DFT results

According to r²SCAN with spin–orbit coupling, HfAs2 (Pnma) (crystal structure from r2SCAN, cell edges b, a, c in order of increasing length) has a Fermi velocity averaged over the Fermi surface of 4.70 ×10⁵ m/s.